Q: What does binary-encounter-Bethe (BEB) theory on G0W0 levels//ωB97X-D3(BJ) give for gaseous ZnEt(NiPr2) (name: (diisopropylamido)(ethyl)zinc) (remark: not checked against measurements)?
A: The electron-impact TICS at 50 eV is 27.2 Å², the electron-impact TICS at 70 eV is 29.0 Å², the electron-impact TICS at 100 eV is 28.4 Å², the electron-impact TICS at 200 eV is 23.1 Å², the electron-impact TICS at 500 eV is 14.0 Å² and the electron-impact TICS at 1000 eV is 8.62 Å².

Q: What does binary-encounter-Bethe (BEB) theory on G0W0 levels//ωB97X-D3(BJ) give for gaseous Al(iPr) (name: isopropylaluminium) (remark: not checked against measurements)?
A: The electron-impact TICS at 50 eV is 13.0 Å², the electron-impact TICS at 70 eV is 13.1 Å², the electron-impact TICS at 100 eV is 12.3 Å², the electron-impact TICS at 200 eV is 9.27 Å², the electron-impact TICS at 500 eV is 5.23 Å² and the electron-impact TICS at 1000 eV is 3.12 Å².

Q: What does binary-encounter-Bethe (BEB) theory on G0W0 levels//ωB97X-D3(BJ) give for gaseous SiMe2(NHMe) (name: dimethyl(methylamido)silicon) (remark: not checked against measurements)?
A: The electron-impact TICS at 50 eV is 15.5 Å², the electron-impact TICS at 70 eV is 16.1 Å², the electron-impact TICS at 100 eV is 15.4 Å², the electron-impact TICS at 200 eV is 11.9 Å², the electron-impact TICS at 500 eV is 6.82 Å² and the electron-impact TICS at 1000 eV is 4.10 Å².

Q: What does binary-encounter-Bethe (BEB) theory on G0W0 levels//ωB97X-D3(BJ) give for gaseous W(CO)2(PH3) (name: dicarbonyl(phosphine)tungsten) (remark: not checked against measurements)?
A: The electron-impact TICS at 50 eV is 18.9 Å², the electron-impact TICS at 70 eV is 19.6 Å², the electron-impact TICS at 100 eV is 18.8 Å², the electron-impact TICS at 200 eV is 14.8 Å², the electron-impact TICS at 500 eV is 8.67 Å² and the electron-impact TICS at 1000 eV is 5.25 Å².

Task: estimate the binary-encounter-Bethe (BEB) theory on Hartree-Fock orbitals with an ωB97M-V threshold result for gaseous CrCp(OH) (name: (cyclopentadienyl)(hydroxo)chromium) (remark: not checked against measurements).
Answer: electron-impact TICS at 50 eV 14.4 Å², electron-impact TICS at 70 eV 15.5 Å², electron-impact TICS at 100 eV 15.4 Å², electron-impact TICS at 200 eV 12.6 Å², electron-impact TICS at 500 eV 7.68 Å² and electron-impact TICS at 1000 eV 4.73 Å²

Q: What does binary-encounter-Bethe (BEB) theory on G0W0 levels//ωB97X-D3(BJ) give for gaseous Mo(PF3) (name: (trifluorophosphine)molybdenum) (remark: not checked against measurements; a ground state's spin is unsure)?
A: The electron-impact TICS at 50 eV is 13.0 Å², the electron-impact TICS at 70 eV is 13.8 Å², the electron-impact TICS at 100 eV is 13.7 Å², the electron-impact TICS at 200 eV is 11.3 Å², the electron-impact TICS at 500 eV is 6.95 Å² and the electron-impact TICS at 1000 eV is 4.30 Å².

Task: estimate the binary-encounter-Bethe (BEB) theory on G0W0 levels//ωB97X-D3(BJ) result for gaseous Co(MeCp)2 (name: bis(methylcyclopentadienyl)cobalt) (remark: not checked against measurements).
Answer: electron-impact TICS at 50 eV 32.8 Å², electron-impact TICS at 70 eV 34.7 Å², electron-impact TICS at 100 eV 34.1 Å², electron-impact TICS at 200 eV 27.7 Å², electron-impact TICS at 500 eV 16.7 Å² and electron-impact TICS at 1000 eV 10.3 Å²

Q: What does binary-encounter-Bethe (BEB) theory on G0W0 levels//ωB97X-D3(BJ) give for gaseous LaCl2 (name: lanthanum dichloride) (remark: not checked against measurements)?
A: The electron-impact TICS at 50 eV is 13.8 Å², the electron-impact TICS at 70 eV is 13.8 Å², the electron-impact TICS at 100 eV is 12.9 Å², the electron-impact TICS at 200 eV is 9.62 Å², the electron-impact TICS at 500 eV is 5.39 Å² and the electron-impact TICS at 1000 eV is 3.20 Å².

Q: What does binary-encounter-Bethe (BEB) theory on G0W0 levels//ωB97X-D3(BJ) give for gaseous WCp2H (name: bis(cyclopentadienyl)hydridotungsten) (remark: not checked against measurements)?
A: The electron-impact TICS at 50 eV is 31.9 Å², the electron-impact TICS at 70 eV is 32.8 Å², the electron-impact TICS at 100 eV is 31.3 Å², the electron-impact TICS at 200 eV is 24.2 Å², the electron-impact TICS at 500 eV is 14.0 Å² and the electron-impact TICS at 1000 eV is 8.41 Å².

Task: estimate the binary-encounter-Bethe (BEB) theory on G0W0 levels//ωB97X-D3(BJ) result for gaseous Mo(PMe3)2 (name: bis(trimethylphosphine)molybdenum) (remark: not checked against measurements).
Answer: electron-impact TICS at 50 eV 40.4 Å², electron-impact TICS at 70 eV 40.4 Å², electron-impact TICS at 100 eV 37.6 Å², electron-impact TICS at 200 eV 28.3 Å², electron-impact TICS at 500 eV 15.9 Å² and electron-impact TICS at 1000 eV 9.50 Å²

Q: What does binary-encounter-Bethe (BEB) theory on G0W0 levels//ωB97X-D3(BJ) give for gaseous As(vinyl)2 (name: divinylarsenic) (remark: not checked against measurements)?
A: The electron-impact TICS at 50 eV is 14.5 Å², the electron-impact TICS at 70 eV is 14.9 Å², the electron-impact TICS at 100 eV is 14.1 Å², the electron-impact TICS at 200 eV is 10.7 Å², the electron-impact TICS at 500 eV is 6.12 Å² and the electron-impact TICS at 1000 eV is 3.66 Å².

Q: What does binary-encounter-Bethe (BEB) theory on G0W0 levels//ωB97X-D3(BJ) give for gaseous ZrCpCl2 (name: dichloro(cyclopentadienyl)zirconium) (remark: not checked against measurements)?
A: The electron-impact TICS at 50 eV is 22.5 Å², the electron-impact TICS at 70 eV is 23.4 Å², the electron-impact TICS at 100 eV is 22.5 Å², the electron-impact TICS at 200 eV is 17.5 Å², the electron-impact TICS at 500 eV is 10.1 Å² and the electron-impact TICS at 1000 eV is 6.07 Å².